Formula & System & Functional & Remark & Result \\
\hline
otherwise clean InAs(001)-β2(2×4) surface & reaction H2(g) + Cl* → H* + HCl(g) (exchange with a surface group; the molecule's H atom bonds to the surface group's Cl atom, and the rest of the molecule stays on the surface) at a surface In atom at the trench's edge, co-adsorbed H on an adjacent As, slab supercell with 2.96 nm² surface area per side & r2SCAN+rVV10 & not checked against measurements & activation energy from the adsorbed state 1.04 eV; ETS − E(separated reactants) 0.97 eV; ΔE‡_rev (adsorbed products) 0.03 eV; max(Ej − Ei) over all states i and later states j of the reaction path, including the desorbed state 1.32 eV \\
Ge/Si(001)-2×1 with its top layer made of Ge and nothing else adsorbed & reaction SnH2* → SnH* + H* (decomposition of an adsorbed fragment; the group's H moves to a surface Ge atom that is two bonds from its site) bridging the two atoms of one dimer (Ge and Ge), 2.36 nm² surface cell & RPBE//r2SCAN+rVV10 & r2SCAN+rVV10 missed its lab check on barriers & barrier height ΔE‡ 0.46 eV; activation energy of the backward reaction 0.91 eV \\